As measured, KCN (Fm-3m) has a density of 1520 kg/m³ (289 K). Within r2SCAN, potassium cyanide (KCN) [Pmmn] is found to have a hull distance of 121 meV per atom, an energy of cohesion of 4.79 eV per atom and a theoretical density of 1.60 g cm⁻³. Within r2SCAN, ScPdPtCu [F-43m] is found to have a calculated energy gap including spin-orbit interaction of 0.00 eV. Within r²SCAN+rVV10, AlCa3P3 [P-1] is found to have a mean atoms-in-molecules (AIM) basin volume for Ca of 15.2 Å3, a mean atoms-in-molecules (AIM) basin volume for Al of 6.7 Å3 and a mean atoms-in-molecules (AIM) basin volume for P of 40.8 Å3. Within r²SCAN+U+rVV10, Br8Mn3Tl [R-3m] is found to have a plasma energy ħω_p of 1.32 eV, a root-mean-square Fermi velocity of 2.71 ×10⁵ m/s, an interconnect figure of merit ρλ of 80.1 ×10⁻¹⁶ Ω m², a lowest plasma frequency ω_p of 0.83 eV, a max. plasma freq. of 1.51 eV and a ρλ product along the best axis of 62.1 ×10⁻¹⁶ Ω m². Pd2Cu3Ag [P4/mmm] was studied in r2SCAN, where its absorption cross section per particle volume (C_abs/V) for a small sphere immersed in water, 400 to 700 nm equals 22 μm²/μm³ and its absorption cross section per particle volume (C_abs/V) for a small sphere immersed in water, 700 to 1350 nm equals 4.2 μm²/μm³. Within r2SCAN, CuLa2Si3 [Imm2] is found to have a saturation magnetic polarisation J_s of 0.032 T and a spin polarisation at the Fermi level of 7 %. Within r2SCAN, Sn2Sr8Zn [C2/m] is found to have a saturation magnetic polarisation J_s of 0.049 T and a spin polarisation at the Fermi level of 65 %. Within r²SCAN shifted to the HSE06 gap, CsO8P2Sb [P-3] is found to have a refractive index at 589 nm (E ⊥ c) of 1.62 and a refractive index for 589 nm light polarised parallel to the c-axis of 1.67. Within r2SCAN, In2Mg2Pd [I4_1/amd] is found to have an average volume per atom of 22 Å³ per atom. Within r²SCAN + spin-orbit coupling, BBi3O9Te [P6_3] is found to have a spin-splitting energy ΔE (VB) of 11 meV, an energy separation of the spin-split conduction bands of 160 meV and a spin-splitting coefficient α for conduction electrons of 0.96 eV Å. Within r²SCAN+rVV10, Au3Ba2Sb4Sc [P-4m2] (remark: metallic, and in good metals electrons carry most of the heat) is found to have a Pugh ratio (K/G) of 3.17, a longitudinal wave velocity of 3.28 km/s, a v_t of 1.55 km/s, an average acoustic velocity of 1.74 km/s, a Debye temperature of 172 K and a κ_min of 0.39 W/(m·K). Ca6SiZn5 [Cmmm] was studied in r2SCAN, where its ΔH_f equals -0.3 eV per atom.